Computed values

one additional Cl atom incorporated in an amorphous W2C matrix, avg. across cells | r²SCAN (remark: not checked against measurements; a most stable site has a host atom moved to another place, and a lower one may have been missed; a site's energy may be too low, if the glass itself settled; a learned potential made the glass) | zero-point shift in the most-stable-site solution energy relative to Cl2(g): 0.04 eV